DFT results

With HSE06 ΔSCF on r2SCAN+rVV10 geometries, we obtain for a surface Cu atom (bonded to O; 1.1 Å below the adsorbate-free surface's top heavy atom; one of 4 alike) beside reacted SiHMe3 (split into C3H9Si (on O) and OH (with O from the slab, with no bond to the surface)) on bare Cu2O(111) (coverage 0.81 per nm²) (remark: its lab check passed, but had no case like this; another termination may be more stable; the surface is metastable, as it has a lower form; includes a rearrangement of the slab; other products may be lower; less sure for a transition metal in a compound) a Cu 2p3/2 core-level shift with respect to the substrate line of 0.23 eV.